Calculated properties

Compound	Space group	System	Theory	Result	observed
Ta2W	I4/mmm	-	r²SCAN	V/N 17.2 Å3/atom	-
CuSn2As3	Cc	-	r2SCAN+rVV10	magnetic moment 0.00 μ_B/atom	-
AgAl3As2Te2	Cmm2	-	r2SCAN+rVV10	shear modulus of elasticity 27 GPa; Young's modulus of elasticity 71 GPa	-
Hf2CuAl3	R-3m	(10-11) surface plane	r²SCAN	surface energy 1.87 J/m²	-
Hg5Se4S	P3m1	-	r2SCAN+rVV10	ΔH_f -0.21 eV per atom	-
CaNdTe2	P4/mmm	-	r2SCAN+rVV10	bulk modulus K 54 GPa	-
Ti6O7	C2/m	-	r²SCAN	magnetic moment 0.00 μ_B/atom	-
CsCrV2O7	P2/c	-	r2SCAN+rVV10	mass density 4.63 g/cm3; energy relative to the most stable decomposition products -3 meV atom⁻¹; E_coh 5.69 eV per atom	-
Ca3Al2O6	R3	(10-11) surface plane	r2SCAN+rVV10	surface energy 1.34 J/m²	-
NaCu7In8Te16	I-4	(100) surface plane	r²SCAN	surface energy 0.32 J/m²	-
Nb2Sn	I4/mmm	-	r²SCAN	theoretical bandgap energy 0.00 eV	-
LaMg4Ni	Pmma	-	r²SCAN	bulk modulus K 47 GPa	-
Ga2Te3	Imm2	-	r²SCAN	ΔH_f -0.39 eV per atom	Ga2Te3 (α, F-43m): formation enthalpy -0.495 eV/atom
CsNa5Bi2	P3m1	-	r2SCAN+rVV10	bulk modulus K 13 GPa	-
InTi4N3	P63/mmc	(10-10) surface plane	r²SCAN	r²SCAN adsorption energy E_ads of molecularly adsorbed H2 -0.25 eV	-
LaHfPt	P4/nmm	-	r²SCAN	magnetic moment 0.00 μ_B/atom	-
Cu5Zn4Te3O18	C2/c	(310) surface	r²SCAN	surface energy 0.84 J/m²	-
Tm7IrS5	Cmc21	-	r²SCAN	mass density 9.25 g/cm3; energy relative to the most stable decomposition products 3 meV atom⁻¹; electronic DOS g(E_F) 0.39 per eV per atom	-
YAgBi2	P4/nmm	(112) surface plane, slab: large	r²SCAN	r²SCAN adsorption energy of O -0.64 eV	-
Hf2InC MAX phase	-	-	RPA on RPBE's orbitals, for r2SCAN's lowest face	surface energy in the random phase approximation 1.96 J/m²	-
D022 VAl3	I4/mmm	-	r²SCAN	RMS Fermi velocity v_F,rms 1.97 10⁵ m/s; plasma frequency along the a axis 1.10 eV; plasma frequency along the b axis 1.10 eV; c-axis plasma frequency 1.31 eV	-
La2AlTe	Cmcm	neutral aluminum-site vacancy	r2SCAN+rVV10	vacancy-induced Δμ_tot 0.13 Bohr magnetons	-
Y3CdN	Imma	-	r²SCAN	magnetic moment 0.00 μ_B/atom	-
Ti8C5	R-3m	(01-12) surface plane	r²SCAN	r²SCAN adsorption energy of H -1.269 eV	-